DFT results

- In2NP (P-4m2), on the lattice of In2NAs: DFT (PBEsol) frequency of the lowest Γ-point optical mode (negative values denote imaginary frequencies) 86.16 cm^-1
- WMoO4 (Cmmm): PW91 D(E) averaged from about 0.2 eV below to about 0.2 eV above EF 0.309 states/eV per atom